Computed values

1. Hg2Zn5S6Te [R3m]: PBE+U theoretical energy band gap 0.00 eV
2. D022 titanium trialuminide, external pressure of 4.5 GPa: r2SCAN theoretical energy band gap 0.00 eV; vs experiment: TiAl3 (phase not stated) at ambient pressure: band gap = 0 eV (metallic, no gap)